AlMe3 adsorbed on fluorinated rutile TiO2(110), with 5.2 terminal F and 5.2 bridging F per nm² (molecular adsorption, coverage 0.87 nm⁻²) was studied in rev-vdW-DF2//r²SCAN+rVV10 (remark: not checked against measurements; the gap nearly closes, so it's sensitive to the cell and method; depends on the slab's thickness; the surface is metastable, as it has a lower form; at best metastable, as a reacted form is lower in r2SCAN+rVV10), where its adsorption energy (against half a free Al2Me6 molecule) equals 0.08 eV. AlMe2Cl adsorbed on α-quartz SiO2(10-10) with 7.6 vicinal silanols per nm² (molecular adsorption, coverage 0.76 nm⁻²) was studied in HSE06-D3//r²SCAN+rVV10 (remark: the same calculation in r2SCAN+rVV10 missed its lab check), where its adsorption energy (against half a free [AlMe2Cl]2 molecule) equals -0.74 eV.